transition-state theory with Eckart tunneling on r2SCAN-D4//ωB97X-D3(BJ) run on gas-phase reaction SiCl(CH3)3 + cyclo[NHSiH2NHSiH2] → Si(CH3)3(NHSiH2NHSiH2Cl), second reactant: a molecular model of a silazane ring of two Si; surface modeled: silicon nitride (remark: not checked against measurements; a structure keeps a stray imaginary mode) finished: log₁₀[k∞(100 °C)/(cm³ molec⁻¹ s⁻¹)] = -28.5, log₁₀[k∞(200 °C)/(cm³ molec⁻¹ s⁻¹)] = -25.8, log₁₀[k∞(300 °C)/(cm³ molec⁻¹ s⁻¹)] = -24.0, log₁₀[k∞(400 °C)/(cm³ molec⁻¹ s⁻¹)] = -22.7